Ca3STe2 in P-3m1, no. 164 / AM05 / ΔHf -1.74 eV/atom
ZrNi7 in P-6m2, no. 187 / GAM / ΔHf -0.10 eV/atom